According to RPBE, monoclinic Sc5InN6 in P2/m has an energy of formation of -1.34 eV per atom.
According to r²SCAN, monoclinic Al5InP4As2 in Cm (remark: doubtful: it includes the strain energy of another functional's geometry) has an energy of formation of -0.63 eV per atom.
At the rVV10 level, BaPtSi in P213 (remark: doubtful: it includes the strain energy of another functional's geometry) shows an energy of formation of -0.94 eV per atom.
At the TPSS level, hexagonal PbZn2 in P63/mmc (remark: doubtful: it includes the strain energy of another functional's geometry) shows an energy of formation of 0.09 eV per atom.